Computed values

harmonic transition-state theory on rev-vdW-DF2 run on splitting of adsorbed TaBr5 into adsorbed TaBr4 and one bromine adatom on the nitrogen-terminated (10-11) plane of epsilon-phase TaN (remark: this method missed its lab check on barriers; it probably has a faster way to split; a reactant or product has no intact minimum) finished: log10 of the backward rate constant in site⁻¹ s⁻¹ at 300 °C and unit coverages = -4.9
hybrid DFT (HSE06) run on V_O near the interfaces of a HfO2/SiO2 bilayer on Si(001), depth 1.3 Å in a-SiO2 from interface 4, the lower face of Si(001), with 2 Si nearest neighbours (remark: one site in one model) finished: net spin magnetic moment in charge state +2 = 0.00 μ_B, smallest Si-Si interatomic distance across the vacant site (charge state +2) = 4.37 Å
LAK ΔSCF on r2SCAN geometries run on amorphous In-Ga-Zn-O (In:Ga:Zn = 2:1:1), In atom (with a share of the trapped electrons; neighbours O at 2.07, 2.17 and 2.18 Å; nearest metal In at 2.97 Å; 4.15 Å from the defect) at interstitial H (charge -1; as a hydroxyl; nearest metals Zn at 2.4 Å, Zn at 2.5 Å, In at 2.6 Å, In at 2.8 Å and In at 3.0 Å) (remark: not checked against measurements; a learned potential made the glass; metals trap two of the electrons, and in HSE06 such forms are almost never as stable as charge +1; without the cell's charged background, about 0.2 eV higher per unit of positive charge) finished: In 3d chemical shift in binding energy, referenced to the average of all In sites in the defect-free film = -0.40 eV
a collision-limit estimate on ωB97M-V//PBE0-D3(BJ) run on gas-phase reaction PH2(NEtMe) → PH2 + NEtMe (remark: not checked against measurements) finished: log10 of the upper limit to the high-pressure-limit rate constant (s⁻¹) at 200 °C = -11.6, log10 of the upper limit to the high-pressure-limit rate constant (s⁻¹) at 300 °C = -6.3, log10 of the upper limit to the high-pressure-limit rate constant (s⁻¹) at 400 °C = -2.6
ωB97M-V//r2SCAN+rVV10 with a CCSD(T) cluster correction run on α-quartz SiO2(0001) with 9.7 geminal silanols per nm², etch step (*O)2Si(OH)2 + HF(g) → (*O)SiF(OH)2 + *OH (HF breaking the Si-O back bond), 1.44 nm² cell (remark: not checked against measurements) finished: ΔE_ads before reaction (negative if bound) = -0.44 eV, reaction energy with the separated reactants as the zero of energy = 0.10 eV
B2GP-PLYP-D3(BJ)//ωB97X-D3(BJ) run on the gas-phase dissociative electron attachment e⁻ + InF2I → InF2⁻ + I (remark: not checked against measurements) finished: thermochemical reaction threshold ΔE(0 K) = -0.59 eV
PBEsol (partly with r2SCAN force constants) + T-matrix run on carbon (Fd-3m), Zn interstitial, charge-neutral (remark: not checked against measurements; from a small supercell, whose images affect the defect strongly) finished: resonant frequency of phonon–defect scattering = 6.9 THz
transition-state theory on r2SCAN+rVV10 run on single Ru atom adsorbed on Rh(100) (remark: this method missed its lab check on barriers; the program warned about an electronic state; functionals disagree on its spin; the prefactor is assumed, and may be tenfold off) finished: adatom-surface atom exchange rate per path at 25 °C = 1.3e-06 s⁻¹, adatom-surface atom exchange rate per path at 100 °C = 0.0062 s⁻¹, adatom-surface atom exchange rate per path at 250 °C = 98 s⁻¹, adatom-surface atom exchange rate per path at 400 °C = 21000 s⁻¹
DFT (r2SCAN) run on amorphous oxide of In and Zn in the atomic ratio 1:1, O atom (bonded to 2 In and 2 Zn; 3.42 Å from the defect) at an O vacancy holding one H (charge +1; as H on metal; the missing O was bonded to 2 In and 1 Zn; nearest metals Zn at 1.9 Å, In at 1.9 Å, In at 2.1 Å, Zn at 3.4 Å and Zn at 3.5 Å) (remark: not checked against measurements; a learned potential made the glass; without the cell's charged background, about 0.2 eV higher per unit of positive charge; with the core hole its sign may differ) finished: initial-state O 1s core-level shift (CLS) from the mean O binding energy in the defect-free film = 0.31 eV, ΔEB(O 1s, initial state) with respect to the same site in the defect-free cell = 0.25 eV
TASK run on oxygen vacancy near the interface of silicon (001) with HfO2, 0.3 Å into the amorphous HfO2 from interface 1, the upper (001) face of Si against HfO2 (remark: one site in one model; one charge is only metastable; the defect moves or rebonds away from this site; a nearby site is lower; the same calculation in HSE06 missed its lab check) finished: thermodynamic charge-state transition energy (+1/0) from the top of the silicon valence band = -0.78 eV
RPBE//rev-vdW-DF2 run on the reaction MoO2Br* → MoOBr* + O* on Mo(321) (remark: no saddle was found on the path) finished: energy barrier of the proposed pathway from the adsorbed reactant = 0.54 eV
RPBE on r2SCAN+rVV10 geometries run on one Cd atom on free-standing monolayer h-BN with a divacancy (remark: the same calculation in r2SCAN+rVV10 missed its lab check) finished: adsorption energy at the most stable site, relative to the isolated atom (positive = bound) = 2.46 eV, relative energy of the permeation transition state (reference: isolated atom) = -2.39 eV, energy at the global minimum site vs. adatom on the pristine sheet = -2.58 eV, saddle-point energy for permeation through the sheet, relative to an adatom on the pristine sheet = -2.51 eV